vdW-DF2 gives a freestanding sheet of AlGeTe3 [#36] (thickness of 2 layers) a density of states within about 0.2 eV of the Fermi energy of 0.469 states/eV per atom.
r2SCAN+D3(BJ) gives Bi on the Te site (site 2 of 3) in WMo3Se5Te3 [#6] (1 of 6 replaced) a substitution energy of 1.46 eV.
rev-vdW-DF2 gives CrB-type LaGa [Cmcm] a density of states within about 0.2 eV of the Fermi energy of 1.032 states/eV per atom and an average vF of 2.312 10⁵ m/s.
LDA gives a (100)-oriented surface of ZrTiSi4 [#51] (d_slab = 7.2 Å) a density of states within about 0.2 eV of the Fermi energy of 0.423 states/eV per atom.
PET-OMAD-S (machine-learned potential) predicts that AlB2AsPSb [#8] has a polycrystalline longitudinal sound velocity of 6.278 km s⁻¹, an aggregate shear-wave velocity VS of 3.593 km s⁻¹ and a θD^el of 459.8 K.
r2SCAN+rVV10 gives a (100)-oriented surface of Ca3HfZr2N6 [#12] (d_slab = 21.1 Å) a surface energy γ of 1.27 J/m^2.
HSE06 gives a (010)-oriented surface of LaO2 [#38] (d_slab = 5.6 Å) a theoretical band-gap energy of 4.04 eV.
HSE06 predicts that CoPtNi4 [#65] (remark: doubtful: the cell isn't fully relaxed) has a mean atomic volume of 12.1 Å3/atom.
HISS predicts that Ag on the Cu site in Ba2Pd6CuP [#166] (1 of 4 replaced) has a density of states within about 0.4 eV of the Fermi energy of 0.219 states/eV per atom.
r2SCAN+rVV10 gives a (100)-oriented surface of K2CuVSe4 [#70] (d_slab = 4.2 Å) a total magnetic moment per atom of 0.25 μ_B/atom.
MS-B86bl predicts that neutral As on the In site (site 1 of 3) in In3Al3P5As [#1] (24-site supercell, all Δμ = 0 relative to the elemental phases) (remark: doubtful: it includes the strain energy of another functional's geometry) has a formation energy E_f of 1.93 eV.
r2SCAN gives a (11-20)-oriented surface of CdZn4S2Se3 [#160] (d_slab = 7.9 Å) a surface energy γ of 0.42 J/m^2.